transition-state theory on optB88-vdW//r2SCAN+rVV10 predicts that the reaction Ru(cymene)(chd) → Ru(chd)* + cymene* (Ru(cymene)(chd) = (1,3-cyclohexadiene)(p-cymene)ruthenium) at a full inhibitor layer of bis(dimethylamino)dimethylsilane (bound by SiMe2(NMe2)2 → SiC4H12N* + C2H6N*; 1.1 per nm²), less one molecule per cell, on clean (100)-oriented TiN surface (at a gas pressure of 10 Pa, in a 1.78 nm² simulation cell) (remark: not checked against measurements; a by-product's leaving isn't counted; from a constrained structure, not a true saddle; with estimated vibrations) has a log10(net TOF / s⁻¹) at 150 °C, without competing reactions of -14.3, a log10(net TOF / s⁻¹) at 250 °C, without competing reactions of -10.8 and a log10(net TOF / s⁻¹) at 350 °C, without competing reactions of -9.4.

transition-state theory on rev-vdW-DF2//r2SCAN+rVV10 gives the reaction SiH2(NEt2)2 → SiH(NEt2)2* + H* (SiH2(NEt2)2 = bis(diethylamino)silane) at a full inhibitor layer of butanethiol (bound by BuSH → C4H9S* + ½ H2; 6.1 per nm²), less one molecule per cell, on bare tungsten(110) (at a gas pressure of 10 Pa, in a 1.48 nm² simulation cell) (remark: not checked against measurements; from a constrained structure, not a true saddle; the final products' energy is unknown; the inhibitors move aside, over an unknown barrier; the reference layer relaxed to a lower form; the top may be a constrained point on the way into the layer; with estimated vibrations) a log10(net TOF / s⁻¹) at 150 °C, without competing reactions of -40.8, a log10(net TOF / s⁻¹) at 250 °C, without competing reactions of -33.6 and a log10(net TOF / s⁻¹) at 350 °C, without competing reactions of -28.6.

transition-state theory on ωB97M-V//r2SCAN+rVV10 predicts that the reaction O-[C3H9Si]* + Si(OH)(OtBu)3 → O-Si(OtBu)3* + [C3H9Si]OH (Si(OH)(OtBu)3 = tris(tert-butoxy)(hydroxy)silane) at a full inhibitor layer of (dimethylamino)trimethylsilane (bound by SiMe3(NMe2) + H* → SiC3H9* + C2H7N; 0.7 per nm²) on methylated amorphous SiO2 (a model of SiOCH), with 2.8 Si-CH3 and 1.4 OH per nm² (1.45 nm² cell, gas at 10 Pa) (remark: not checked against measurements; a higher saddle may lie on the way; from a constrained structure, not a true saddle; one patch of a glass that a learned potential made; the slab may have a lower form; with estimated vibrations) has a log10(net TOF / s⁻¹) at 150 °C, without competing reactions of -29.9, a log10(net TOF / s⁻¹) at 250 °C, without competing reactions of -24.9 and a log10(net TOF / s⁻¹) at 350 °C, without competing reactions of -21.5.

transition-state theory on r2SCAN+rVV10 predicts that the reaction O-H* + Mo(NMe2)4 → O-Mo(NMe2)3* + HNMe2 (Mo(NMe2)4 = tetrakis(dimethylamido)molybdenum) on amorphous HfO<sub>2</sub> surface bearing 6.7 OH groups per nm² (at a gas pressure of 10 Pa, in a 1.19 nm² simulation cell) (remark: this method missed its lab check on sticking probabilities; a spin crossing wasn't calculated; a structure isn't fully relaxed; its electronic state is in doubt; one patch of a glass that a learned potential made; the path was followed in a higher electronic state) has a log10(net TOF / s⁻¹) at 150 °C, without competing reactions of 4.2, a log10(net TOF / s⁻¹) at 250 °C, without competing reactions of 4.1, a log10(net TOF / s⁻¹) at 350 °C, without competing reactions of 3.9 and a log10(net TOF / s⁻¹) at 450 °C, without competing reactions of 2.9.

transition-state theory on optB88-vdW//r2SCAN+rVV10 gives the reaction [C4H9S]* + SiH3(NSi2H6) → NSi2H6* + [C4H9S]SiH3 at a full inhibitor layer of butanethiol (bound by BuSH → C4H9S* + ½ H2; 6.1 per nm²) on bare Cu(111) (1.48 nm² cell, gas at 10 Pa) (remark: not checked against measurements; a surface atom is drawn up, over an unknown barrier; from a constrained structure, not a true saddle; the final products' energy is unknown; with estimated vibrations) a log10(net TOF / s⁻¹) at 150 °C, without competing reactions of -58.1, a log10(net TOF / s⁻¹) at 250 °C, without competing reactions of -47.4 and a log10(net TOF / s⁻¹) at 350 °C, without competing reactions of -40.1.